First-principles data

| Compound | Symmetry | Functional | Result |
|---|---|---|---|
| Ca2 H3 In1 O4 | P2₁/m | r2SCAN | density 3.30 g/cm³; cohesive energy 4.42 eV/atom |
| Co1 Pt2 | Cmcm | r2SCAN | net moment 0.97 μB/atom |
| Ga2 Ge1 N4 O3 Sn2 | P6₃/mmc | r2SCAN | volume 11.5 Å³/atom |
| Cd1 Sb2 Te3 Zn3 | P222₁ | r²SCAN+rVV10 | net moment 0.00 μB/atom |
| Ba1 H8 O12 Pd1 Sc4 | P1̄ | r²SCAN+rVV10 | net moment 0.00 μB/atom |
| Sr4Zn4Sn19 | I-43m | r2SCAN | bulk modulus 43 GPa |
| F24 I1 In4 K1 P4 | I4 | r²SCAN+rVV10 | density 3.71 g/cm³; energy above competing phases 63 meV/atom; cohesive energy 4.03 eV/atom |
| Sn2SbTe | R-3m | r2SCAN | calculated band gap 0.00 eV |